Calculated properties

According to r²SCAN+SOC, SrCu$_{4}$Sn$_{2}$ in I4/mcm, tetragonal (remark: The undoped crystal's own electrons and holes change the coefficient by 10 μV/K or more up to 10²¹ per cm³ at 300 K, up to 10²¹ at 600 K and up to 10²¹ at 900 K, and the second set's often at heavier doping and lower temperature too. Those values, of which some even have their sign reversed, hang on the overlap, and on giving electrons and holes the same relaxation time. r2SCAN can close a real gap) has an a-axis electrical conductivity per relaxation time σ/τ of the undoped material at 300 K of 430 ×10¹⁸ per Ω m s, an a-axis electrical conductivity per relaxation time σ/τ of the undoped material at 600 K of 420 ×10¹⁸ per Ω m s, an a-axis electrical conductivity per relaxation time σ/τ of the undoped material at 900 K of 410 ×10¹⁸ per Ω m s, an intrinsic σ/τ along c at 300 K of 470 ×10¹⁸ per Ω m s, an intrinsic σ/τ along c at 600 K of 470 ×10¹⁸ per Ω m s and an intrinsic σ/τ along c at 900 K of 470 ×10¹⁸ per Ω m s.

According to DFT (r2SCAN), NbO(AsO$_{4}$) in P4/n, tetragonal has a volume of 12.6 A^3/atom.